According to r2SCAN + T-matrix, a vacancy on the C sublattice of zinc-blende SiC (net charge +2 e) (remark: not checked against measurements; the defect's scattering is probably a little low; a weak resonance can come from the cell's size; a lower structure may have been missed; this charge state may not be the stable one) has a resonant phonon-scattering frequency of 5.8 THz.